At the r²SCAN+rVV10 level, BeSe (P-3m1) shows a VRH shear modulus G of 20.95 GPa, a modulus of elasticity (Hill average) of 52.70 GPa, a C11 of 142.0 GPa, a C12 of 38.07 GPa and a C13 of 5.11 GPa.